DFT results

When Pb2ZrSnO6 [Pmm2] is calculated with GGA-PBEsol, the cell volume per atom is 14 Å³ per atom.